Calculations on a surface Mo atom (bonded to 10 Mo, and to Cl of the adsorbate; 1.2 Å below the adsorbate-free surface's top heavy atom) beside reacted BCl3 (split into BCl2 (on Mo and O) and Cl (on Mo)) on p(2×1)-O/Mo(110) (0.5 ML, threefold hollow) (surface coverage 0.89 nm⁻²) with r2SCAN ΔSCF on r2SCAN+rVV10 geometries (remark: its lab check passed, but had no case like this; other products may be lower) yield a core-level Mo 3d5/2 binding energy (from the Fermi level, calibrated to one measured line) of 227.64 eV, a core-level Mo 3d5/2 binding-energy shift (relative to the substrate's own line) of -0.25 eV, an initial-state part of the Mo 3d5/2 shift (relative to the substrate's own line) of -0.13 eV and a final-state (screening) part of the Mo 3d5/2 shift (relative to the substrate's own line) of -0.12 eV.